Formula	Symmetry	System	Theory	Remark	Result	expt.
1T-PdTe2	-	-	the Boltzmann equation for a metal (on r2SCAN's electron-phonon coupling, with PBEsol's spin-orbit correction)	-	electron MFP at 300 K (r²SCAN, incl. SOC correction if any) 6.1 nm; ρ_ph(300 K) from r2SCAN with any SOC correction 27.78 μΩ cm; r2SCAN square-wire resistivity ρ (w = 8 nm, T = 300 K, any SOC correction included) 44.4 μΩ cm; electron momentum relaxation time at 300 K (Drude model) 7.17 fs; resistivity along the most resistive direction divided by that along the least resistive (r²SCAN, any spin-orbit correction included) 1.19; electrical resistivity due to phonon scattering at 300 K in the direction of highest conductivity (r²SCAN plus any spin-orbit coupling correction) 26.33 μΩ cm	-
Ta2Re	No. 164	-	DFT (r2SCAN)	-	atomic volume 17 Å³/atom	-
geikielite (MgTiO3)	-	-	DFT (r2SCAN)	-	elastic shear modulus 95 GPa; E 242 GPa	-
AgZn2GaSe4	No. 121	-	PBEsol, with HSE06's band energies	-	μ(m*_DOS/m_0)^(3/2) for holes 50 cm²/Vs; basal-plane hole mobility (tetragonal, trigonal or hexagonal crystal) 66 cm²/Vs	-
LiBeBO3	No. 2	-	PBE0	-	ε_s 6	-
CuP2	No. 14	-	DFT (r2SCAN)	-	volumetric mass density 4.35 g cm⁻³; formation energy with respect to competing phases -23 meV atom⁻¹; cohesion energy 3.73 eV atom⁻¹	density = 4.2 g/cm³ (CuP2 type, 298 K)
MgGeO3	R-3	temperature: 300, mass of: Mg, mass: 65.4	Boltzmann equation in PET-MAD, on a structure that the potential relaxed and DFT didn't, with Mg's mass set to 65.4	-	average κ_L at 300 K (MLIP, BTE, one element's mass modified) 15.06 W/m·K; lattice thermal conductivity along the most conductive direction at 300 K from the Boltzmann transport equation (machine-learned potential, atomic mass of one element changed) 15.75 W/m·K; smallest principal value of the MLIP-based BTE lattice thermal conductivity tensor at 300 K with the mass of one element artificially altered 13.68 W/m·K; lattice thermal conductivity anisotropy ratio κ_max/κ_min at 300 K (BTE, machine-learned potential, one element's mass changed) 1.15; directionally averaged lattice thermal conductivity of the isotopically pure crystal at 300 K from the Boltzmann transport equation using a machine-learned interatomic potential, with a modified mass for one element 15.56 W/m·K; phonon ⟨Γ/ω⟩ at 300 K (MLIP, BTE, modified mass for one element) 1.33 %	-
Pb2TeBr2	No. 12	-	HSEsol	-	computed VBM–CBM gap 1.9 eV	-
YIr2Ga2	No. 129	(103) slab	DFT (r2SCAN)	-	vacuum work function 4.4 eV	-
MgP2	No. 33	-	hybrid DFT (HSE06)	-	computed VBM–CBM gap 2.0 eV	-
Tl2Mn3Te6	C2/m	(131) surface	DFT (r2SCAN)	-	surface energy 0.2 J m⁻²	-
RaCuCdF7	No. 14	-	r2SCAN+U	without scattering by spins	lattice thermal conductivity along the a axis at 300 K from the Boltzmann transport equation with r2SCAN+U 0.83 W/m·K; lattice contribution to the thermal conductivity along b at 300 K (Peierls–Boltzmann equation, r2SCAN with a Hubbard U correction) 0.83 W/m·K; κ_ph ∥ c (300 K, BTE, r2SCAN with Hubbard U) 0.80 W/m·K; lattice thermal conductivity along the most conductive direction at 300 K (BTE, r2SCAN+U) 0.83 W/m·K; average lattice thermal conductivity of the isotopically pure crystal at 300 K (BTE, r2SCAN+U) 0.82 W/m·K	-
K2C2O4	No. 55	(021) slab	r2SCAN+rVV10	-	surface energy 0.4 J m⁻²	-
Sr3Ir4Ga4	No. 217	-	DFT (PBEsol)	-	ω_log (with SOC) 11.6 meV; London magnetic penetration depth of the defect-free crystal with spin-orbit coupling (SOC) 114 nm; ξ_clean (incl. spin-orbit coupling) 206 nm; relative spread of the superconducting gap Δ_k across the Fermi surface with spin–orbit coupling (SOC) 17 %; electron–phonon coupling constant times mean square phonon energy, including spin–orbit coupling 105 meV²	-
Ti3NbC4	Cmmm	-	r2SCAN+rVV10	-	atomic volume 10 Å³/atom	-
Mn2Co3Si	No. 194	-	DFT (PBEsol)	-	volumetric mass density 7.89 g cm⁻³; formation energy with respect to competing phases 129 meV atom⁻¹; Fermi-level density of states 0.88 per eV per atom	-
SF6	C2/m	-	BSE on r2SCAN	-	linear dichroism at the F 1s absorption edge 4.31 Mb; Bethe-Salpeter exciton binding energy E_b of the first F 1s absorption peak 5.8 eV	-
AlF3	No. 63	-	DFT (r2SCAN)	-	BTE-calculated LTC along the a axis at 300 K using r2SCAN 10.37 W/m·K; b-axis lattice thermal conductivity at 300 K from the Boltzmann transport equation with r2SCAN 8.87 W/m·K; lattice thermal conductivity along the c axis at 300 K (BTE, r2SCAN) 13.92 W/m·K; cutoff MFP giving half of the total lattice thermal conductivity at 300 K by the BTE with the r2SCAN meta-GGA 9.8 nm; isotope-pure κ_ph at T = 300 K, averaged over directions (BTE, r2SCAN) 11.05 W/m·K; proportion of heat-carrying phonon scattering due to four-phonon interactions in an r2SCAN BTE calculation at 300 K 6.6 %	AlF3 (phase not stated): thermal conductivity = 0.31 W/(m K) (cross-plane, 0.194-0.544 um film on sapphire)
Ge2As2Te5	No. 164	-	hybrid DFT (HSE06)	-	computed min. direct gap 0.62 eV	-
Al5As3S3	No. 8	-	r2SCAN+rVV10	-	volumetric mass density 3.05 g cm⁻³; formation energy with respect to competing phases 55 meV atom⁻¹; cohesion energy 4.23 eV atom⁻¹	-
ZrNb2C	No. 65	-	DFT (r2SCAN)	-	net spin moment 0.0 μB/atom	-
NbV2C	Cmcm	-	DFT (r2SCAN)	-	square root of the Fermi-surface average of v_F² 4.20 10⁵ m/s	-
ThTiO4	I41/a	-	DFT (r2SCAN)	-	net spin moment 0.0 μB/atom	-
Ag3ZnIn	No. 2	-	DFT (r2SCAN)	-	ħω_p (r²SCAN) 6.78 eV; r2SCAN resistivity of a square wire of width 8 nm at 300 K 22.3 μΩ cm; resistivity due to phonon scattering at 77 K, calculated with Ziman's formula 1.97 μΩ cm; r2SCAN Drude scattering time τ at 300 K 11.8 fs; r2SCAN phonon-limited TCR at 300 K 0.342 % per K; resistivity ratio of the least conductive to the most conductive direction at the r2SCAN level 1.66	-